Computed values

Compound & Space group & System & Functional & Remark & Result \\
\hline
zinc blende aluminium phosphide & No. 216 & fluorine at the phosphorus position, RTA at 300 K, 1×10²⁰ cm⁻³ defects in the +2 charge state, F displaced from the lattice site on relaxation, without phonon–carrier scattering & r²SCAN + T-matrix and Boltzmann transport & this method missed its lab check on dopants that give free carriers; the defect's scattering is probably a little low & phonon frequency (below which 50% of the heat is carried) 2.1 THz; phonon mean free path (below which 50% of the heat is carried) 280 nm \\
non-crystalline In–Ga–Zn oxide with [In]:[Ga]:[Zn] = 4:2:3 & - & Zn atom (bonded to 5 O at 1.96 to 2.34 Å), non-defective cell, melt-quench realization 2 & r²SCAN with semicore states & such values missed their lab check; a learned potential made the glass & quadrupole coupling C_Q of ⁶⁷Zn -13.1 MHz \\
interstitial H near the interface of amorphous HfO2 on monolayer WS2 & - & 0.4 Å into the monolayer WS2 from interface 2, bonded to 1 O at charge +1, bonded to 1 Hf at charge -1 & HSE06+D3(BJ) & one site in one model; one charge is only metastable; this method missed its lab check; includes rebonding & mass-weighted displacement ΔQ between the charge states (+1/-1) 20.6 amu^½ Å \\
gaseous SnMe3Br & - & name: bromotrimethyltin & binary-encounter-Bethe (BEB) theory on Hartree-Fock orbitals with an ωB97M-V threshold & not checked against measurements & peak total electron-impact ionization cross section 16.9 Å²; electron energy at the peak of the ionization cross section 66 eV \\
hydroxylated wurtzite ZnO(10-10), with 3.0 terminal OH, 3.0 bridging OH and 3.0 H2O per nm² & - & band of the wag of OH2 bonded to Zn (mixed with the rock of OH2 bonded to Zn; 4 modes per cell), 1.3 nm² cell & PBEsol & not checked against measurements; rough, from few k-points & infrared intensity (per cell, summed over both in-plane directions) 260 km/mol \\
the gas-phase dissociation GeH(NH2)2 → Ge(NH2)2 + H & - & - & B2GP-PLYP-D3(BJ)//ωB97X-D3(BJ) & not checked against measurements & bond dissociation energy at 0 K 1.11 eV \\
the reaction Ir(EtCp)* → Ir(cyclo[C(CHCH3)CHCHCHCH])* + H* on Si-terminated IrSi(011) (axes b < a < c) & - & - & r²SCAN+rVV10//rev-vdW-DF2 & the same calculation in rev-vdW-DF2 missed its lab check; the barrier may be too low, as DFT didn't follow the whole path & activation barrier from the adsorbed reactant 1.05 eV \\
initially bare Al(111), after adsorbing 7.3 F per nm² & - & reaction F(g) → F(surface), 0.83 nm² cell & rev-vdW-DF2//r²SCAN+rVV10 & r2SCAN+rVV10 missed its lab check; a rebuilt layer, which a real surface needn't reach & mean reaction energy (from zero up to this coverage) -5.58 eV \\
silicon carbodiimide nitride & No. 41 & interstitial aluminum & G0W0 from r²SCAN + r²SCAN relaxation energies & a lower state may be missing; an unsure finite-size correction; the carriers may be the host's own; a charge may not be stable; the host's gap may be too narrow; a doubtful quasiparticle; not converged with the cell's size; not checked against measurements & transition level above valence band (-1/-3) 5.42 eV \\
gas-phase dissociative ionization e⁻ + SnH2(iPr) → SnH2⁺ (as loosely held pieces) + iPr + 2 e⁻ & - & - & CCSD(T)//ωB97X-D3(BJ) & not checked against measurements & thermochemical threshold energy at 0 K 9.18 eV \\
gas-phase reaction IrF5 + SiH4 → IrHF4 + SiH3F & - & - & PBE0-D3(BJ) & not checked against measurements; the reactants first form a complex; oxidative addition wasn't searched & activation enthalpy at 298 K (one step, from separated reactants) -104.7 kJ/mol; activation entropy at 298 K and 1 bar (one step, from separated reactants) -161 J/(mol K) \\
RuAl & Pm-3m & under a constant hydrostatic pressure of 4 GPa, in tension along [100], other stresses relaxed, stress and strain counted from the hydrostatic state & r2SCAN & - & distance between the Ru-Ru neighbours that the load stretches most (at 12.5% tensile strain) 3.334 Å; distance between the Ru-Ru neighbours that the load stretches most (at 15% tensile strain) 3.408 Å; distance between the Ru-Ru neighbours that the load stretches most (at 16.4% tensile strain) 3.449 Å; distance between the Ru-Ru neighbours that the load stretches most (at 17.5% tensile strain) 3.482 Å; distance between the Ru-Ru neighbours that the load stretches most (at 18.1% tensile strain) 3.501 Å; distance between the Ru-Ru neighbours that the load stretches most (at 18.8% tensile strain) 3.519 Å \\
isolated neutral Mg–Rb atom pair & - & lowest electronic state found, relative to the separated-atom limit & scalar-relativistic r²SCAN & not checked against measurements & interaction energy (0.5 Å apart) 935.8 eV; interaction energy (0.6 Å apart) 542.0 eV; interaction energy (0.7 Å apart) 321.1 eV; interaction energy (0.8 Å apart) 201.8 eV; interaction energy (0.9 Å apart) 134.9 eV; interaction energy (1 Å apart) 94.45 eV \\
Mo(CO)* ⟶ Mo* + CO* dissociation on the Si-terminated (110) facet of Mo$_3$Si & - & - & harmonic transition-state theory on rev-vdW-DF2 & this method missed its lab check on barriers; an earlier saddle may be higher & log10 of the forward rate constant in s⁻¹ (200 °C) 8.3; log10 of the forward rate constant in s⁻¹ (300 °C) 8.9; log10 of the forward rate constant in s⁻¹ (400 °C) 9.4; log10 of the backward rate constant in s⁻¹ (300 °C, per site at unit coverages) 10.1 \\
reaction Co(CO)* → Co* + CO* on Co/Si-terminated CoSi(100) precovered with 9.4 SiCl per nm² & - & 1.17 nm² of surface per periodic cell & rev-vdW-DF2 & this method puts whole depositions too far uphill; the layer rearranges into a higher form than its reference, and a lower one may exist & reaction energy (each species adsorbed separately) 0.20 eV \\
AlCu & No. 12 & missing aluminum atom, Al sublattice 4i, first neighbor Cu, first-neighbor distance 2.50 Å, cell choice β = 125° & r2SCAN & - & relaxation volume (240-site supercell) -4.2 Å³; distance from the vacant site to the nearest Cu atom 2.48 Å \\